First-principles data

Compound	Symmetry	Method	Magnetization M [μ_B/atom]
CdGa4P4S	#160	HSE	0.00